Q: What does DFT-PBE give for a 2D form of tungsten molybdenum oxide WMoO6 (under an in-plane biaxial strain of -1.5%)?
A: The E_strain is 7.248 meV atom⁻¹ and the avg. in-plane σ_2D (tension > 0) is -4.153 N/m.

Task: estimate the SevenNet-l3i5 (machine-learned potential) result for δ-Al3Ni2 (P-3m1) (uniaxial strain ε = +1.6% along [0001]).
Answer: E_strain 2.250 meV atom⁻¹ and applied uniaxial stress (σ > 0 for tension) 3.227 GPa

Task: estimate the DFT-r2SCAN result for marcasite-type OsP2 (Pnnm) (-0.8% uniaxial strain along [010]).
Answer: E_strain 1.554 meV atom⁻¹ and applied uniaxial stress (σ > 0 for tension) -4.304 GPa

Task: estimate the DFT-PBEsol result for ZnHgSeTe (Pmm2) ((001) in-plane biaxial strain of +1.5%).
Answer: E_strain 1.799 meV atom⁻¹ and average in-plane stress (tensile positive) 0.756 GPa

Task: estimate the DFT-r2SCAN result for the lithium bismuth iodide LiBiI4 (Imma) ((001) in-plane biaxial strain of -0.5%).
Answer: E_strain 0.172 meV atom⁻¹ and average in-plane stress (tensile positive) -0.113 GPa

Q: What does rev-vdW-DF2 give for Ge2As2Te5 (P-3m1) (-3% (0001) biaxial strain, out-of-plane dimension fixed)?
A: The E_strain is 20.07 meV atom⁻¹ and the average in-plane stress (tensile positive) is -4.002 GPa.

Q: What does DFT-PBEsol give for Sr4ZrTi3O12 (Pmmm) (+1% biaxial strain in the (010) plane)?
A: The E_strain is 2.464 meV atom⁻¹ and the average in-plane stress (tensile positive) is 3.401 GPa.

Task: estimate the PET-MAD-S 1.6 (machine-learned potential) result for Tl3SbTe3 (R3m) (+4.5% shear strain between [1-100] and [0001]).
Answer: E_strain 1.131 meV atom⁻¹ and shear stress σ_s 0.211 GPa